Task: estimate the r2SCAN result for Gd₁₀Mg₄Zn₅ in I4/m, #87.
Answer: net magnetic moment μ 4.15 μB/atom

Q: What does PBE give for K2SrOsO6 in P21/c?
A: The net magnetic moment μ is 0.00 μB/atom.

Task: estimate the r2SCAN result for KNaO₃Si in C2/m, #12.
Answer: net magnetic moment μ 0.00 μB/atom

Task: estimate the r²SCAN+rVV10 result for BeHfN₂ in I4̄2d, #122.
Answer: net magnetic moment μ 0.00 μB/atom

Task: estimate the r2SCAN result for double perovskite Ba₂CdO₆Te.
Answer: net magnetic moment μ 0.00 μB/atom

Task: estimate the r²SCAN+D3 result for Y3AlC3 in Pmma.
Answer: net magnetic moment μ 0.00 μB/atom

Q: What does r2SCAN give for YCo3B2 in P6/mmm?
A: The net magnetic moment μ is 0.00 μB/atom.

Q: What does r²SCAN+U give for Fe₄K₂O₁₀U in R3, #146?
A: The net magnetic moment μ is 0.00 μB/atom.

Task: estimate the LAK result for KMg₄P₃ in R3̄m, #166.
Answer: net magnetic moment μ 0.00 μB/atom

Task: estimate the r2SCAN result for AuGaO₄Zn₂ in P3̄m1, #164.
Answer: net magnetic moment μ 0.00 μB/atom

Q: What does r²SCAN+rVV10 give for Cd₃Li₄Rh₂Sn in R3m, #160?
A: The net magnetic moment μ is 0.00 μB/atom.

Q: What does r2SCAN give for orthorhombic palladium monosilicide?
A: The net magnetic moment μ is 0.00 μB/atom.